At the r2SCAN+rVV10 level, GeSe(100) (Pnma) covered by LuIr2(111) (Fd-3m) shows a shortest interatomic distance across the interface of 2.34 Å and an interface dipole potential of 0.19 eV.
At the r2SCAN+rVV10 level, F-43m AlSb(110) on P42/mnm TiO2(110) shows a work of separation per unit area of 0.54 J/m2, a shortest interatomic distance across the interface of 1.77 Å and an interface dipole potential of -0.56 eV.
According to r2SCAN+rVV10, Immm Ti3B4(001) on R3m InSe(0001) has a shortest interatomic distance across the interface of 2.22 Å and an interface dipole potential of -1.21 eV.
According to r2SCAN+rVV10, GaN(110) (F-43m) covered by SrMg2N2(0001) (P-3m1) has a work of separation per unit area of 1.88 J/m2, a shortest interatomic distance across the interface of 2.01 Å and an interface dipole potential of -1.94 eV.